DFT results

When a neutral Zr-on-Ga antisite (ZrGa) in Zr₄GaSnN₂ in P-6m2 (32-atom cell) is calculated with PBEsol, the electronic DOS in a window of about ±0.4 eV centered on the Fermi energy is 0.461 states/eV per atom. When a free-standing 2D crystal of HfPt₃S₈ in C2/m (1 layer) is calculated with rVV10, the electron affinity χ is 5.31 eV. When Mo4Al3 in I4/mmm is calculated with r2SCAN, the electronic DOS in a window of about ±0.4 eV centered on the Fermi energy is 0.495 states/eV per atom. When Cs₂ZnSbH in P2₁/m is calculated with r2SCAN, the computed electronic band gap is 1.72 eV.